Computed values

Calculations on substitutional O at a site 4.5 Å below the Pd(111) surface (O moves off-site on relaxation) with rev-vdW-DF2 yield a height of O above the clean surface's top atoms of -3.40 Å, a displacement of O from the lattice site of 1.11 Å, a distance from O to the nearest Pd of 1.99 Å, a Bader charge of O of -0.65 e and a largest displacement of a host atom of 0.06 Å.
With rev-vdW-DF2, we obtain for O in place of one N atom in the top plane of the N-terminated ε-TaN(10-11) surface a height of O above the clean surface's top atoms of 0.01 Å, a displacement of O from the lattice site of 0.04 Å, a distance from O to the nearest Ta of 2.02 Å, a Bader charge of O of -1.22 e and a largest displacement of a host atom of 0.06 Å.
With rev-vdW-DF2, we obtain for subsurface interstitial O under the Cu(100) surface (1.7 O atoms/nm², most stable site 2.15 to 4.3 Å deep) a height of O above the clean surface's top atoms of -3.48 Å, a distance from O to the nearest Cu of 1.98 Å and a Bader charge of O of -1.08 e.
With rev-vdW-DF2, we obtain for the transition state for diffusion of O into the Al-terminated Al3Ti(110) surface (the most weakly bound atom of an adsorbed layer of 10.0 O atoms/nm² (7 per cell), with the others left on the surface, between its most stable site on the surface and that up to 2.15 Å deep) (remark: the layer reconstructs the surface, and other reconstructions may be lower) a height of O above the clean surface's top atoms of 0.48 Å, a distance from O to the nearest Al of 1.83 Å, a distance from O to the nearest other O of the layer of 2.48 Å and a Bader charge of O of -1.68 e.
Calculations on O in place of one Ni atom 2.1 Å below the Al/Ni-terminated NiAl(110) surface (O relaxes off the site) with rev-vdW-DF2 (remark: metastable, as the impurity lies lower away from the site) yield a height of O above the clean surface's top atoms of -2.17 Å, a displacement of O from the lattice site of 1.17 Å, a distance from O to the nearest Al of 1.96 Å, a distance from O to the nearest Ni of 2.00 Å, a Bader charge of O of -1.67 e and a largest displacement of a host atom of 0.29 Å.
With rev-vdW-DF2, we obtain for ferromagnetic Ni(111) with one Ni atom at a depth of 2.0 Å replaced by O (O moves off-site on relaxation) (remark: metastable, as the impurity lies over 1 eV lower away from the site) a height of O above the clean surface's top atoms of -0.85 Å, a displacement of O from the lattice site of 1.14 Å, a distance from O to the nearest Ni of 1.79 Å, a Bader charge of O of -0.84 e, a change in the slab's magnetic moment of -1.3 μB and a largest displacement of a host atom of 0.14 Å.
Calculations on Ru/Si-terminated CsCl-type RuSi(110) with one Ru atom replaced by O at a depth of 0.2 Å (O moves off-site on relaxation) with rev-vdW-DF2 yield a height of O above the clean surface's top atoms of 0.91 Å, a displacement of O from the lattice site of 2.15 Å, a distance from O to the nearest Si of 1.62 Å, a Bader charge of O of -1.30 e and a largest displacement of a host atom of 0.24 Å.
Calculations on a single O-for-Si substitution 2.8 Å deep in the Si/Ti-terminated C54-TiSi2(131) slab (unit cell with a < b < c, O leaves the site during geometry optimization) with rev-vdW-DF2 yield a height of O above the clean surface's top atoms of -2.83 Å, a displacement of O from the lattice site of 1.31 Å, a distance from O to the nearest Si of 1.77 Å, a distance from O to the nearest Ti of 1.95 Å, a Bader charge of O of -1.43 e and a largest displacement of a host atom of 0.38 Å.
With rev-vdW-DF2, we obtain for interstitial O in the subsurface of Si-terminated Mo3Si(110) (O coverage 4.4 atoms/nm² (3 per cell), most weakly bound atom at its most stable site 2.15–4.3 Å below the surface, the rest staying adsorbed) a height of O above the clean surface's top atoms of -3.51 Å, a distance from O to the nearest Si of 1.70 Å, a distance from O to the nearest Mo of 2.01 Å, a distance from O to the nearest other O of the layer of 5.03 Å and a Bader charge of O of -1.42 e.
Calculations on an adatom of oxygen on the NiSi(111) surface terminated by a mixed nickel–silicon layer (axes b < a < c, the most weakly bound atom of an adsorbed layer of 10.4 O atoms/nm² (8 per cell), with the others left on the surface, most stable site) with rev-vdW-DF2 (remark: the layer reconstructs the surface, and other reconstructions may be lower) yield a height of O above the clean surface's top atoms of 1.04 Å, a distance from O to the nearest Si of 1.72 Å, a distance from O to the nearest other O of the layer of 2.61 Å and a Bader charge of O of -1.51 e.
Calculations on substitutional O at a site 0.7 Å below the Ru(10-10) surface (O moves off-site on relaxation) with rev-vdW-DF2 (remark: metastable, as the impurity lies lower away from the site) yield a height of O above the clean surface's top atoms of 0.68 Å, a displacement of O from the lattice site of 1.96 Å, a distance from O to the nearest Ru of 1.97 Å, a Bader charge of O of -0.87 e and a largest displacement of a host atom of 0.20 Å.
Calculations on interstitial O in the subsurface of Al-terminated Al3Ta(110) (1.4 O nm⁻², minimum-energy subsurface site no deeper than 2.15 Å) with rev-vdW-DF2 yield a height of O above the clean surface's top atoms of -1.64 Å, a distance from O to the nearest Al of 1.85 Å, a distance from O to the nearest Ta of 2.08 Å and a Bader charge of O of -1.79 e.
Calculations on atomic O on the Al-terminated γ-TiAl(110) surface (indices of the four-atom cell, the most weakly bound atom of an adsorbed layer of 4.4 O atoms/nm² (3 per cell), with the others left on the surface, most stable site) with rev-vdW-DF2 yield a height of O above the clean surface's top atoms of 0.62 Å, a distance from O to the nearest Al of 1.77 Å, a distance from O to the nearest Ti of 2.13 Å, a distance from O to the nearest other O of the layer of 2.99 Å and a Bader charge of O of -1.61 e.
Calculations on the Ti5Si3(0001) slab with one O atom substituted at the Ti site 5.1 Å below its Si/Ti-terminated surface (O moves off-site on relaxation) with rev-vdW-DF2 (remark: metastable, as the impurity lies lower away from the site) yield a height of O above the clean surface's top atoms of -6.50 Å, a displacement of O from the lattice site of 2.39 Å, a distance from O to the nearest Ti of 2.07 Å, a Bader charge of O of -1.32 e and a largest displacement of a host atom of 0.15 Å.
Calculations on O incorporated interstitially just under the mixed Al–Sc termination of Al3Sc(111) (areal oxygen concentration 1.1 nm⁻², lowest-energy configuration with the atom 2.15–4.3 Å below the surface) with rev-vdW-DF2 yield a height of O above the clean surface's top atoms of -3.17 Å, a distance from O to the nearest Al of 1.86 Å, a distance from O to the nearest Sc of 2.10 Å and a Bader charge of O of -1.78 e.
With rev-vdW-DF2, we obtain for a substitutional oxygen impurity on a host site 0.7 Å below the stepped (211) face of iridium (O moves off-site on relaxation) (remark: metastable, as the impurity lies over 1 eV lower away from the site) a height of O above the clean surface's top atoms of 0.21 Å, a displacement of O from the lattice site of 2.07 Å, a distance from O to the nearest Ir of 1.92 Å, a Bader charge of O of -0.69 e and a largest displacement of a host atom of 0.12 Å.
With rev-vdW-DF2, we obtain for subsurface O_i in CuAl2(001) (θ phase, Al termination) (O coverage 9.6 atoms/nm² (7 per cell), most weakly bound atom at its most stable site 2.15–5 Å below the surface, the rest staying adsorbed) (remark: the layer reconstructs the surface, and other reconstructions may be lower; a whole plane shifted sideways, so it may depend on the slab's size) a height of O above the clean surface's top atoms of -3.62 Å, a distance from O to the nearest Al of 1.87 Å, a distance from O to the nearest other O of the layer of 4.74 Å and a Bader charge of O of -1.83 e.
Calculations on O in place of one Co atom 4.3 Å below the Co/Si-terminated CoSi(100) surface (O relaxes off the site) with rev-vdW-DF2 yield a height of O above the clean surface's top atoms of -4.91 Å, a displacement of O from the lattice site of 1.11 Å, a distance from O to the nearest Si of 1.75 Å, a distance from O to the nearest Co of 1.97 Å, a Bader charge of O of -1.55 e and a largest displacement of a host atom of 0.20 Å.
With rev-vdW-DF2, we obtain for the Si-terminated IrSi(011) slab with O substituted at one Si site 4.5 Å below the surface (lattice parameters b < a < c) a height of O above the clean surface's top atoms of -4.48 Å, a displacement of O from the lattice site of 0.64 Å, a distance from O to the nearest Ir of 2.04 Å, a Bader charge of O of -0.80 e and a largest displacement of a host atom of 0.23 Å.
Calculations on an adsorbed O atom on TaSi2(10-12) with Si termination (most favorable site of the most weakly adsorbed atom at a surface coverage of 4.9 O atoms per nm² (5 per supercell), the rest left on the surface) with rev-vdW-DF2 yield a height of O above the clean surface's top atoms of -0.13 Å, a distance from O to the nearest Si of 1.72 Å, a distance from O to the nearest Ta of 2.14 Å, a distance from O to the nearest other O of the layer of 2.98 Å and a Bader charge of O of -1.38 e.
With rev-vdW-DF2, we obtain for interstitial O in the subsurface of Si-terminated CoSi2(111) (2.0 O nm⁻², minimum-energy subsurface site no deeper than 2.58 Å) a height of O above the clean surface's top atoms of -2.40 Å, a distance from O to the nearest Si of 1.68 Å, a distance from O to the nearest Co of 1.88 Å and a Bader charge of O of -1.54 e.
Calculations on the Al/Rh-terminated (110) face of RhAl with one oxygen atom substituted at a top-layer aluminum site (O moves off-site on relaxation) with rev-vdW-DF2 (remark: metastable, as the impurity lies lower away from the site) yield a height of O above the clean surface's top atoms of 0.62 Å, a displacement of O from the lattice site of 1.65 Å, a distance from O to the nearest Al of 1.75 Å, a Bader charge of O of -1.19 e and a largest displacement of a host atom of 0.21 Å.
With rev-vdW-DF2, we obtain for substitutional O on the Ni site 0.7 Å below the Ni-terminated δ-Ni2Si(100) surface (c > a > b cell setting, O does not stay on the site when relaxed) a height of O above the clean surface's top atoms of 0.85 Å, a displacement of O from the lattice site of 2.22 Å, a distance from O to the nearest Si of 1.65 Å, a distance from O to the nearest Ni of 1.86 Å, a Bader charge of O of -1.25 e and a largest displacement of a host atom of 0.35 Å.
With rev-vdW-DF2, we obtain for O_Mo in MoSi2(10-11) (hexagonal, Si termination, site depth 4.6 Å) (O moves off-site on relaxation) a height of O above the clean surface's top atoms of -3.63 Å, a displacement of O from the lattice site of 1.28 Å, a distance from O to the nearest Si of 1.80 Å, a Bader charge of O of -1.67 e and a largest displacement of a host atom of 0.23 Å.
With rev-vdW-DF2, we obtain for interstitial O in the subsurface of Si-terminated NbSi2(10-12) (areal oxygen concentration 1.0 nm⁻², lowest-energy configuration with the atom 2.15–4.3 Å below the surface) a height of O above the clean surface's top atoms of -3.44 Å, a distance from O to the nearest Si of 1.74 Å and a Bader charge of O of -1.63 e.
Calculations on a substitutional oxygen impurity on a host site 0.7 Å below the stepped (211) face of rhodium (O moves off-site on relaxation) with rev-vdW-DF2 (remark: metastable, as the impurity lies lower away from the site) yield a height of O above the clean surface's top atoms of 0.17 Å, a displacement of O from the lattice site of 2.03 Å, a distance from O to the nearest Rh of 1.87 Å, a Bader charge of O of -0.69 e and a largest displacement of a host atom of 0.12 Å.
Calculations on O incorporated interstitially just under the mixed Al–Co termination of CoAl(110) (O coverage 10.3 atoms/nm² (7 per cell), most weakly bound atom at its most stable site 2.15–4.3 Å below the surface, the rest staying adsorbed) with rev-vdW-DF2 (remark: magnetic, but relaxed without spin) yield a height of O above the clean surface's top atoms of -2.28 Å, a distance from O to the nearest Co of 1.86 Å, a distance from O to the nearest Al of 1.89 Å, a distance from O to the nearest other O of the layer of 3.79 Å and a Bader charge of O of -1.54 e.
With rev-vdW-DF2, we obtain for the transition state for diffusion of O into the Si-terminated tetragonal WSi2(112) surface (1.2 O atoms/nm², between its most stable site up to 2.15 Å deep and that 2.15 to 4.3 Å deep) a height of O above the clean surface's top atoms of -3.09 Å, a distance from O to the nearest Si of 1.81 Å, a distance from O to the nearest W of 1.98 Å and a Bader charge of O of -1.51 e.
Calculations on subsurface interstitial O under the Al-terminated RuAl(100) surface (1.4 O atoms/nm², most stable site 2.15 to 4.3 Å deep) with rev-vdW-DF2 yield a height of O above the clean surface's top atoms of -2.75 Å, a distance from O to the nearest Al of 1.82 Å, a distance from O to the nearest Ru of 2.18 Å and a Bader charge of O of -1.40 e.
With rev-vdW-DF2, we obtain for O incorporated interstitially just under the mixed Al–Ir termination of IrAl(110) (2.0 O nm⁻², minimum-energy subsurface site no deeper than 2.15 Å) a height of O above the clean surface's top atoms of -1.54 Å, a distance from O to the nearest Al of 1.81 Å, a distance from O to the nearest Ir of 2.05 Å and a Bader charge of O of -1.34 e.
With rev-vdW-DF2, we obtain for atomic O on the ferromagnetic Co(0001) surface (O at 2.1 at./nm², strongest binding site) a height of O above the clean surface's top atoms of 1.19 Å, a distance from O to the nearest Co of 1.85 Å, a Bader charge of O of -0.88 e and a change in the slab's magnetic moment of 0.1 μB.
Calculations on the Sc-terminated ScSi(010) slab with O substituted at one Sc site 2.6 Å below the surface (axes c < a < b, O relaxes off the site) with rev-vdW-DF2 yield a height of O above the clean surface's top atoms of -3.30 Å, a displacement of O from the lattice site of 2.15 Å, a distance from O to the nearest Si of 1.84 Å, a distance from O to the nearest Sc of 2.09 Å, a Bader charge of O of -1.46 e and a largest displacement of a host atom of 0.31 Å.